* Li3AgCl3Br (I4mm), (100) surface plane, thickness t = 10.3 Å: PBE electron affinity 3.20 eV